Simulation summary

TlMn2Cl6 [P-31m, trigonal] by r2SCAN+U+rVV10 -> bulk modulus 30 GPa
CsCuMgS2 [I-4m2] by r²SCAN -> magnetic moment 0.00 μB per atom
Ga4GeO7 [Pmn21], temperature: 300, mass of: Ge, mass: 118.7 by Boltzmann equation in the hybrid HSE06, with Ge's mass set to 118.7 -> share of the lattice thermal conductivity that is tunnelling between modes at 300 K by the Boltzmann equation in HSE06, with one element's mass changed 9.50 %, share of the heat-carrying phonons' scattering that is by four-phonon collisions at 300 K by the Boltzmann equation in HSE06, with one element's mass changed 25.4 %, free path beyond which half of the heat is carried at 300 K by the Boltzmann equation in HSE06, with one element's mass changed 31.6 nm, lattice thermal conductivity along a at 300 K by the Boltzmann equation in HSE06, with one element's mass changed 2.70 W/(m K), lattice thermal conductivity along b at 300 K by the Boltzmann equation in HSE06, with one element's mass changed 3.84 W/(m K), lattice thermal conductivity along c at 300 K by the Boltzmann equation in HSE06, with one element's mass changed 3.87 W/(m K)
CdGaSbTe [R3m] by AMSET without the carriers' screening of phonons (r2SCAN's bands fitted to HSE06's, with spin-orbit coupling) -> Seebeck coefficient with 10¹⁹ electrons per cm³ at 600 K by AMSET -84 μV/K, rate at which polar phonons scatter electrons in the pure crystal at 600 K 13.4 per ps, share of polar phonons in the pure crystal's scattering of electrons at 600 K 90 %, conductivity with 10¹⁹ electrons per cm³ at 600 K by AMSET 996 S/cm
BaZn2O3 [Cmc21, orthorhombic] by vdW-DF3-opt2 -> magnetic moment 0.00 μB per atom
KZn4P3 [R-3m, rhombohedral], (10-14)-oriented surface by r2SCAN+rVV10 -> surface energy 0.51 J/m²
Y2Os5P2 [P4/mmm] by PBEsol -> shear modulus 89 GPa, Young's modulus 234 GPa
ordered Mg0.25Zn0.75O [Pmn21, orthorhombic] by r2SCAN with the gap of HSE06, with independent particles -> film's extinction coefficient k at 248 nm 0.29, film's refractive index n at 248 nm 1.91